Simulation summary

CuCrTiS4 in Ima2 by r2SCAN => E_f -1.15 eV/atom
C13H13NO3S in P21 by r2SCAN+rVV10 shifted to the HSE06 gap => index of refraction at 589 nm for light polarized 41° from the c-axis 1.75, 589 nm refractive index along an indicatrix axis inclined at 37° to a 1.79, refractive index n_b at 589 nm 1.82
MoGa5 in R-3c, no. 167 by r2SCAN => bulk modulus B_0 109 GPa
Bi3AuO7 in C222_1, no. 20 by r2SCAN => volumetric mass density 9.73 g/cm³